DFT results

According to HSE06, the (110) surface of MnPd4Cu4 (I4/mmm) (11.1 Å film) has a vacuum work function of 4.8 eV.
At the vdW-DF-cx level, orthorhombic Hf6MnZn5(001) surface (Immm, No. 71) (20.5 Å thin film) shows a vacuum work function of 3.9 eV.
According to HISS+SOC, tetragonal Ta2VMo3(101) surface (P4/mmm, No. 123) (9.0 Å thin film) has a vacuum work function of 3.7 eV.
According to HSE06, monoclinic PtPd6Au2(100) surface (C2/m, No. 12) (8.3 Å thin film) has a vacuum work function of 5.1 eV.